DFT results

[MACE-MPA-0+D3(BJ) (machine-learned potential)] monoclinic Mg2Ge2PAs3 in C2, no. 5: bulk modulus = 65 GPa
[GGA-PBEsol] Cd2GaBiO6 in R3: bulk modulus = 146 GPa
[GGA-PBEsol] tetragonal PdNi2ZnCd2 in I4mm, no. 107: bulk modulus = 146 GPa
[HSE] tetragonal TaTi2W3 in P4/mmm, no. 123: bulk modulus = 225 GPa
[GGA-PBEsol] ZrCu4Ga in F-43m: bulk modulus = 149 GPa
[MACE-MPA-0 (machine-learned potential)] monoclinic MgCu2SnTeSe3 in Cm, no. 8: bulk modulus = 48 GPa
[PET-OMat-S (machine-learned potential)] trigonal HfZrVN3 in P3m1, no. 156 (remark: not the ground state): bulk modulus = 233 GPa
[PET-OMAD-S (machine-learned potential)] GeSi5 in P3m1: bulk modulus = 84 GPa